The band of the antisymmetric deformation of CH3 bonded to N (the higher in wavenumber of 2 such; one mode per cell) at the reacting site before the step O-Hf(NEtMe)(OH)2* + H2O → O-Hf(OH)3* + HNEtMe (earlier: Hf(NEtMe)4 binds at O-H and loses NEtMe as HNEtMe, then H2O replaces the grafted group's NEtMe with OH, releasing HNEtMe (twice)) on α-cristobalite SiO2(101) with 4.9 single silanols per nm² (1.6 nm² cell) was studied in rev-vdW-DF2 (remark: not checked against measurements), where its IIR per cell (E ⊥ surface) equals 5.1 km/mol.
The band of the scissor of BH2 bonded to Si (one mode per cell) at the reacting site after the step BH3(g) → BH2* + H* (at two neighbouring top atoms (bare Si and bare Si)) on otherwise hydrogen-covered silicon (111) face (lateral cell size 1.2 nm²) was studied in r²SCAN+rVV10 (remark: not checked against measurements; the product may have lower forms), where its IIR per cell (E ⊥ surface) equals 9.6 km/mol.
The band of the antisymmetric deformation of CH3 bonded to Al and Ru (the higher in wavenumber of 2 such; one mode per cell) at the reacting site after the step AlMe3 → AlMe2* + Me* on Ru(0001) surface with a (2×2) overlayer of O in hcp hollows at 0.25 ML coverage (lateral cell size 1.0 nm²) was studied in r²SCAN+rVV10 (remark: not checked against measurements; the product may have lower forms), where its IIR per cell (E ⊥ surface) equals 0.3 km/mol.
The band of the umbrella of CH3 bonded to C (3 modes per cell) at the reacting site before the step O-H* + O-SiH2(NHtBu)* → (O)2SiH2* + tBuNH2 (earlier: SiH2(NHtBu)2 binds at O-H and loses NHtBu as tBuNH2) on amorphous InGaZnO4 surface model (OH coverage = 6.9 nm⁻²) (lateral cell size 1.2 nm²) was studied in GGA-PBEsol (remark: not checked against measurements; one small patch, and a learned potential made the glass), where its IIR per cell (E ⊥ surface) equals 17 km/mol.
Within GGA-PBEsol, the band of the bend of OH bonded to two Hf (mixed with the antisymmetric Hf-O stretch of O bonded to two Hf; the 4th highest in wavenumber of 6 such; 5 modes per cell) at the reacting site before the step O-H* + O-HfCl3* → (O)2HfCl2* + HCl (earlier: HfCl4 binds at O-H and loses Cl as HCl) on amorphous HfO2 surface model (OH coverage = 6.7 nm⁻²) (lateral cell size 1.2 nm²) (remark: not checked against measurements; one small patch, and a learned potential made the glass) is found to have an IIR per cell (E ⊥ surface) of 170 km/mol.
The band of the scissor of NH2 bonded to Si (4 modes per cell) at the reacting site after the step N-H* + SiMe3(NMe2) → N-SiMe3* + HNMe2 on amorphous Si3N4 with 4.3 NH2 and 4.3 NH per nm² (1.2 nm² cell) was studied in r²SCAN+rVV10 (remark: not checked against measurements; one small patch, and a learned potential made the glass; the product may have lower forms), where its IIR per cell (E ⊥ surface) equals 71 km/mol.